DFT results

crystal & method & remark & result \\
\hline
Fm-3m Ag(110)/Pnma La2TiO5(100) & r²SCAN+rVV10 & this method failed a lab check: work of separation & work of separation 1.05 J/m² \\
CuAu(101) on a matlockite-structured LaOCl(001) substrate & r²SCAN+rVV10 & this method failed a lab check: a work of adhesion's change between two substrates & work of separation 0.420 J/m²; work of adhesion (at most twice the metal's surface energy) 0.415 J/m²; contact angle 135 degrees \\